According to SevenNet-0 (machine-learned potential), Fe₃Ni₃Sb₂As (space group No. 174) (remark: not the ground state; doubtful: the cell and its end members may not have kept one structure) has an enthalpy of mixing ΔH_mix from the P6̄2m end members FeNiAs and FeNiSb of -44.55 meV per atom. According to r2SCAN+rVV10, Fe₃Ni₃SbAs₂ (space group No. 189) (remark: not the ground state; doubtful: it includes the strain energy of another functional's geometry) has an enthalpy of mixing ΔH_mix from the P6̄2m end members FeNiAs and FeNiSb of 6.635 meV per atom.